First-principles data

When the complex formed by a Nb atom occupying a Hf lattice site and the N interstitial in monoclinic HfO2 (charge +1, spin 1/2, about C1 symmetry, nucleus: N with 1 O at 1.33 Å, 1 Nb at 2.09 Å and 2 Hf at 2.21 to 2.46 Å, part of the defect and with the most spin) is calculated with r²SCAN on HSE06 geometries (remark: this charge is never the stable one), the Voronoi spin population of the atom is 0.535 electrons.